Simulation summary

amorphous In-Ga oxide (In:Ga = 1:5), O atom (of those within 4 Å) whose 1s level changes most at an O vacancy (charge +2) / LAK ΔSCF on r2SCAN geometries (remark: not checked against measurements; a learned potential made the glass; some sites aren't minima in HSE06; some sites include a lasting rearrangement of the glass) / intersite spread in the chemical shift of the O 1s photoelectron binding energy (1σ, 8 sites): 0.70 eV
atomic O adsorbed on α-cristobalite SiO2(101) with 2.4 OSiMe3 and 2.4 OH per nm², coverage 0.61 per nm² / RPA+rSE@PBEsol//r2SCAN+rVV10 (remark: not checked against measurements; distant slab atoms move, so it may depend on the cell's size; one of several forms of this termination; at best metastable, as a reacted form is lower in r2SCAN+rVV10; a bond of the surface opens) / Ead (negative values indicate attraction to the surface): -1.43 eV
solid In2(dmap)2(Me)4, molecular crystal, space group P21/c, 4 formula units per primitive cell, an ordered model of a disordered crystal / rev-vdW-DF2 / density ρ: 1.617 g/cm^3 / unique-axis length: 8.050 Å
Si(110), with one H on each top Si atom, etch step (*Si)SiCl3 → *SiCl + SiCl2(g) (SiCl2 leaving; once the site has reacted with 2 HCl), 1.25 nm² cell / HSE06-D3(BJ)//r2SCAN+rVV10 (remark: its k-points omit Γ, so the gap may be too wide; may include the relief of strain in an etched pit) / theoretical Eg (thin slab with surface states, after the step, any gaseous product desorbed): 2.54 eV / vacuum-aligned highest occupied level of the product slab, free of gaseous products: -5.64 eV / vacuum-aligned lowest unoccupied level of the product slab, free of gaseous products: -3.09 eV
MoO2Cl2 on Cl/Mo(110) at an Cl precoverage of 5.3 atoms/nm², 1.12 nm² cell / rev-vdW-DF2 (remark: this method missed its lab check on clean surfaces; the layer rearranges into a higher form than its reference, and a lower one may exist; an adsorbed state may be short-lived; it may split as it lands) / adsorption energy, with more negative values meaning stronger binding: -3.63 eV / change in adsorption energy relative to the clean surface (positive = weaker binding): 1.36 eV
isolated N adatom on the bare TiN(100) surface / r2SCAN+rVV10 (remark: not checked against measurements; the program warned about an electronic state) / Eb of the adatom relative to the free atom (negative = bound): -3.851 eV
Ru(C2H5)Cp(CO)2 adsorbed on Ru(10-11) / optB88-vdW//rev-vdW-DF2 (remark: the same calculation in rev-vdW-DF2 missed its lab check; some starts fell apart, so it may be short-lived) / adsorption energy, with more negative values meaning stronger binding: -3.17 eV / formation energy referenced to solid Ru and gas-phase CH4, H2O and H2: 7.78 eV
amorphous In-Ga-O with In:Ga = 3:1, O atom (bonded to 4 In; 3.58 Å from the defect) at interstitial H (charge -1; as a hydroxyl; nearest metals Ga at 2.4 Å, Ga at 2.5 Å, In at 2.7 Å, Ga at 2.8 Å and In at 3.0 Å) / HSE06 on r2SCAN geometries (remark: such values missed their lab check; a learned potential made the glass; it may ionize in a larger cell; metals trap two of the electrons, and in HSE06 such forms are almost never as stable as charge +1; includes a lasting rearrangement of the glass; the sign means little, as η is near 1) / ¹⁷O C_Q: -2.17 MHz
Ti(NMe2)4 adsorbed on a free monolayer of WSe2, coverage 0.66 per nm², intact / r2SCAN+rVV10 / Bader charge on the adsorbate (net, positive for electron loss): 0.00 e / adsorption-induced vacuum level shift: -0.16 eV
VRh3 in #221, r2SCAN structure / PBEsol + Boltzmann transport with a constant mean free path (remark: the same calculation in r2SCAN missed its lab check) / low-field Hall coefficient R0 at T = 295 K: 0.846 ×10⁻¹⁰ m³/C
oxidation of the Ge–Si bond in the SiGe cluster model Ge(SiH3)(OH)2-SiH3 by HO2⁻ in water, 2 further explicit waters, etchant at 1 mol/L, multistep oxidation / LC-ωPBE-D3(BJ)/SMD//B3LYP-D4 (remark: this method missed its lab check; another path, with a much lower barrier, may be taken instead; ωB97M-V's barriers for Ge and SiGe are far above those from measured etch rates) / activation free energy at 25 °C (largest rise from the reactants or any earlier minimum): 62.9 kJ/mol / log10 of the Eyring rate constant per bond (s⁻¹) at 25 °C and 1 M etchant: 1.8
gas-phase dissociative electron attachment e⁻ + Si(NHMe) → Si + NHMe⁻ / CCSD(T)//ωB97X-D3(BJ) (remark: not checked against measurements) / thermodynamic threshold energy at 0 K: 3.72 eV
Cu2Al3 in #164, missing Cu atom / r²SCAN (remark: not checked against measurements; a lower path may exist) / migration volume ΔVm along [001]: 4.0 Å3 / Vineyard attempt frequency along c: 180 THz / modulus of the saddle-point imaginary phonon frequency for c-axis migration: 2.0 THz
gaseous HF, name: hydrogen fluoride / ωB97M-V without VV10//ωB97X-D3(BJ) / net dipole moment: 1.83 D
gaseous PbEt2 / ωB97M-V//PBE0-D3(BJ) / ground-state spin multiplicity (2S+1): 1
C in Fd-3m, Ce on C's site, charge +2, no free-carrier scattering, 1e20 defects/cm³ / PBEsol (partly with r2SCAN force constants) + T-matrix and Boltzmann transport (remark: the same calculation in r2SCAN missed its lab check on dopants that give free carriers; from a small supercell, whose images affect the defect strongly) / lattice thermal conductivity at 300 K with a boundary scattering length of 20 nm: 58.8 W/m·K / lattice thermal conductivity at 300 K with a boundary scattering length of 100 nm: 142 W/m·K / lattice thermal conductivity at 300 K with a boundary scattering length of 1000 nm: 234 W/m·K
glassy InGaZnO4, O atom (of those within 4 Å) whose 1s level changes most at an O vacancy (charge +2) / LAK ΔSCF on r2SCAN geometries (remark: not checked against measurements; a learned potential made the glass; without the cell's charged background, about 0.2 eV higher per unit of positive charge; some sites include a lasting rearrangement of the glass) / O 1s XPS binding energy shift from the oxygen average of the defect-free film, mean of the 6 sites coordinated to 3 In and 1 Ga: 0.23 eV / O 1s XPS binding energy shift from the oxygen average of the defect-free film, mean of the 4 sites coordinated to 3 In and 1 Zn: 0.21 eV / O 1s XPS binding energy shift from the oxygen average of the defect-free film, mean of the 6 sites coordinated to 1 In and 2 Ga: 0.58 eV / site-averaged O 1s CLS in 1 In + 1 Ga + 1 Zn coordination (6 sites, site BE minus mean O BE in the defect-free film): 0.35 eV / site-averaged O 1s CLS in 1 In + 1 Ga + 2 Zn coordination (9 sites, site BE minus mean O BE in the defect-free film): 0.64 eV / O 1s XPS binding energy shift from the oxygen average of the defect-free film, mean of the 3 sites coordinated to 1 In and 2 Zn: -0.11 eV
tantalum heminitride in #164, randomly placed O atoms on N sites, 6.1 per 100 lattice sites, or 18% of the N sites, atoms at rest, averaged over directions / PBEsol + Kubo-Greenwood (remark: not checked against measurements; the extrapolation to zero broadening is over 20% unsure; a cell changed shape, which a film might not allow) / electrical resistivity in the T → 0 limit: 13.4 μΩ cm / residual electrical resistivity normalized by defect concentration: 2.2 μΩ cm per % of sites
one nitrogen atom introduced into the amorphous TiSi structure, in one cell, at the highest saddle of the easiest endless path, with nearby atoms Si 1.81, Si 1.89, Ti 2.03, Ti 2.07, Ti 2.24 Å away, without zero-point energy / RPBE on rescaled r2SCAN geometries (remark: not checked against measurements; for H in metallic glasses such barriers are mostly above the measured ones; a learned potential made the glass) / activation energy for permeation per atom relative to N2 gas: 0.62 eV / activation energy of the diffusion coefficient: 2.38 eV
SiBrCl2(a) → SiCl2(a) + Br(a) step on the C49-TiSi2(021) slab terminated by Si (bulk cell with a < c < b) / RPBE//rev-vdW-DF2 (remark: not checked against measurements) / energy change of the surface reaction, each species adsorbed on its own: -0.59 eV
gas-phase reaction [Ge(NMe2)2]2 → 2 Ge(NMe2)2 / r2SCAN-D4//PBE0-D3(BJ) (remark: not checked against measurements) / enthalpy change of dissociation at 298 K: 76.8 kJ/mol
amorphous In-Ga oxide (In:Ga = 1:1), O atom (bonded to 2 In and 1 Ga; 3.42 Å from the defect) at an O vacancy (charge +2; the missing O was bonded to 2 In and 1 Ga; nearest metals In at 2.2 Å, In at 2.2 Å, Ga at 2.3 Å, Ga at 3.5 Å and Ga at 3.5 Å) / LAK on r2SCAN geometries (remark: such values missed their lab check; a learned potential made the glass) / ¹⁷O C_Q: 5.24 MHz
Σ19 [1-10] symmetric tilt GB with boundary plane (331) in BCC Ta / GGA-PBEsol (remark: not checked against measurements; may depend on the cell's size) / W_sep: 4.33 J m-2
beta-trisilicon tetranitride in #176, Sc replacing Si, charge -1, no free-carrier scattering, 1e20 defects/cm³ / PBEsol (partly with r2SCAN force constants) + T-matrix and Boltzmann transport (remark: the same calculation in r2SCAN missed its lab check on dopants that give free carriers; the defect's scattering is probably a little low; this method makes the pure crystal's conductivity far too high) / mean phonon scattering rate at 2 THz due solely to defect-induced IFC changes: 2.0 ns⁻¹ / mean phonon scattering rate at 3 THz due solely to defect-induced IFC changes: 20 ns⁻¹ / mean phonon scattering rate at 4 THz due solely to defect-induced IFC changes: 46 ns⁻¹ / mean phonon scattering rate at 6 THz due solely to defect-induced IFC changes: 200 ns⁻¹ / mean phonon scattering rate at 8 THz due solely to defect-induced IFC changes: 160 ns⁻¹ / mean phonon scattering rate at 12 THz due solely to defect-induced IFC changes: 94 ns⁻¹
otherwise bare Ge(001)-(2×1), reaction SiH2* → SiH* + H* (decomposition of an adsorbed fragment; the group's H moves to a surface Ge atom that is two bonds from its site) bridging the two atoms of one dimer (Ge and Ge), 2.56 nm² cell / transition-state theory on rev-vdW-DF2//r2SCAN+rVV10 (remark: r2SCAN+rVV10 missed its lab check on barriers) / lg(k/s⁻¹) at 300 °C: 3.4 / lg(k/s⁻¹) at 400 °C: 4.8 / lg(k/s⁻¹) at 500 °C: 5.9
the gas-phase reaction vtms → CH3CHCH2 + Si(CH3)2, vtms: vinyltrimethylsilane, SiC5H12 / ωB97M-V//PBE0-D3(BJ) (remark: not checked against measurements) / heat of reaction, ΔH, at 298 K: 257.0 kJ/mol
isolated neutral He–Cs atom pair, lowest electronic state found, classical scattering by the repulsive part of the potential, Cs striking He at rest, by laboratory energy / scalar-relativistic r2SCAN (remark: not checked against measurements) / nuclear stopping cross section at 3420 eV: 401 eV Å² / nuclear stopping cross section at 10261 eV: 588 eV Å² / nuclear stopping cross section at 34205 eV: 761 eV Å² / nuclear stopping cross section at 102614 eV: 849 eV Å²
YAl3N4 in Cm, Ni on Y's site, an ordered alloy, with the pure elements as reservoirs / HSE (remark: a hybrid suits this metal reservoir poorly; not checked against measurements) / formation energy with the Fermi level at midgap: 2.94 eV / most stable charge state with the Fermi level at midgap: -1 e / formation energy at the VBM for charge state +4: 1.83 eV / formation energy at the VBM for charge state +3: 1.95 eV / formation energy at the VBM for charge state +1: 2.44 eV / formation energy at the VBM for charge state 0: 2.98 eV
dissociation of adsorbed AlH2 into adsorbed AlH and H on the Al/Ni-terminated NiAl(110) surface / optB88-vdW//rev-vdW-DF2 (remark: this method puts whole depositions too far uphill) / energy change of the surface reaction, each species adsorbed on its own: -0.07 eV
isolated neutral Zn–Sb atom pair, lowest electronic state found, relative to the separate atoms / scalar-relativistic ωB97M-V (remark: not checked against measurements) / energy relative to the separated atoms at R = 0.7 Å: 718.1 eV / energy relative to the separated atoms at R = 0.8 Å: 442.7 eV / energy relative to the separated atoms at R = 0.9 Å: 274.6 eV / energy relative to the separated atoms at R = 1 Å: 169.1 eV / energy relative to the separated atoms at R = 1.1 Å: 105.5 eV / energy relative to the separated atoms at R = 1.2 Å: 67.16 eV
amorphous Al2O3 with 7.2 OH per nm², surface O atom (bonded to H, and to O of the adsorbate; accepting an H bond from O; 0.2 Å above the adsorbate-free surface's top heavy atom) beside reacted atomic O (turned into HO2 (with OH from the slab, on Al)), coverage 0.90 per nm² / HSE06 ΔSCF on r2SCAN+rVV10 geometries (remark: one small patch, and a learned potential made the glass; the surface is metastable, as it has a lower form; other products may be lower; less sure, as electrons probably drifted into a level that the hole pulls down) / BE(O 1s) relative to E_vac of the surface prior to adsorption (single-line experimental calibration): 538.87 eV / EB(O 1s) − EB(substrate O 1s): 2.88 eV
isolated neutral Sb–Tl atom pair, lowest electronic state found, head-on collision, by centre-of-mass energy / scalar-relativistic r2SCAN (remark: not checked against measurements) / minimum interatomic separation R_min in a collision at 300 eV: 1.038 Å / minimum interatomic separation R_min in a collision at 1000 eV: 0.777 Å / minimum interatomic separation R_min in a collision at 3000 eV: 0.571 Å